Calculated properties

At the DD-PBE0 on HSE06 geometries level, Sc on the Hf site (ScHf) in ordered Hf$_{0.5}$Zr$_{0.5}$O$_2$ (Pc, No. 7) (polar orthorhombic phase, Hf and Zr in alternate (001) planes, charge +1, spin 1, about C1 symmetry, nucleus: O with 1 Sc at 2.15 Å, 1 Hf at 2.25 Å and 1 Zr at 2.27 Å, with the most spin, mean of 2 alike) (remark: a lower, rearranged state exists) shows a ¹⁷O hyperfine coupling (A$_{xx}$ + A$_{yy}$ + A$_{zz}$)/3 of -21.2 MHz, an anisotropic ¹⁷O hyperfine coupling constant b (A∥ = a + 2b) of -58.9 MHz, a ¹⁷O quadrupole coupling constant of -13.3 MHz and an integrated spin magnetization in the atom's Voronoi volume of 0.788 electrons.
At the r²SCAN level, the N-N pair (NO–NO) in A-La$_2$O$_3$ (defect charge +2, pair on a 6-fold O site and a 4-fold O site, point group Cs) shows a N–N bond length at the defect of 1.259 Å and a total magnetic moment (spin contribution) of 2 μB.
According to binary-encounter-Bethe (BEB) theory on G0W0 levels//ωB97X-D3(BJ), gaseous Si(NMe2)2(NEtMe) (name: bis(dimethylamido)(ethylmethylamido)silicon) (remark: not checked against measurements) has a Maxwellian electron-impact ionization rate coefficient at T$_e$ = 2 eV of 1.6e-15 m³/s, a Maxwellian electron-impact ionization rate coefficient at T$_e$ = 3 eV of 9.2e-15 m³/s, a Maxwellian electron-impact ionization rate coefficient at T$_e$ = 5 eV of 5e-14 m³/s and a Maxwellian electron-impact ionization rate coefficient at T$_e$ = 10 eV of 2.4e-13 m³/s.
At the LDA level, K-site-substituted KTaO$_3$ in the perovskite structure (1 Na per 8 f.u.) (stress-free, space group Pm-3m, pseudocubic axes a ≤ b ≤ c, single domain at 0 K and fixed strain) (remark: the same calculation in r2SCAN+rVV10 missed its lab check; the soft mode is very sensitive to the pseudopotentials) shows an effective dielectric constant along the c axis over a ±1 MV/cm field range of 137, a P$_{ind}$ along c (E = 1 MV/cm) of 12.04 μC/cm² and a volumetric capacitive energy density at 1 MV cm⁻¹ along c of 5.01 J/cm³.